PBEsol+DMFT gives Mn$_{2}$NiPt$_{9}$ in P$\bar{3}$m1, No. 164 (+1.6% (0001) biaxial strain) a largest screened d-shell local moment in the paramagnetic phase of 3.930 Bohr magnetons and a largest instantaneous d-electron local moment of 4.040 Bohr magnetons. DFT (PBEsol) predicts that CsIrTe$_{2}$ in P$\bar{3}$m1, No. 164 (remark: without LO-TO splitting) has a highest-frequency Γ mode without LO–TO splitting of 179 cm⁻¹.